Simulation summary

Crystal; Space group; System; Theory; net magnetic moment μ [μB/atom]
EuCo4P3; No. 123; biaxially strained by -2% in the (001) plane; DFT-r2SCAN; 0.9
CoAgCu3; No. 160; biaxially strained by -2% in the (0001) plane; BEEF-vdW; 0.3
Pu2Rh2In; No. 127; +2.4% [100] uniaxial strain; DFT-PBEsol; 2.0
IrNi6Cu; P4/mmm; -; DFT-HSE06; 0.8